Crystal & Symmetry & Functional & Mean atomic volume [Å³ per atom] \\
\hline
Bi5PbSnBa4 & Pm, monoclinic & PBEsol & 36.9 \\